First-principles data

When monolayer boron phosphide on a polar monolayer of α-In2Se3-type Ga2S3 (2×2 on √3×√3 cells, rotated by 30°, the polar layer strained to fit, as the polar layer's dipole switches from away from boron phosphide to toward it) is calculated with optB86b-vdW (remark: not checked against measurements; rough, as the gap is nearly or fully closed), the change in total energy per unit area is 0.95 meV Å⁻², the Δ[φ(vacuum above) − φ(vacuum below)] is 2.462 V and the change in the mean electrostatic potential at boron phosphide's atoms relative to the polar layer's is 1.110 V.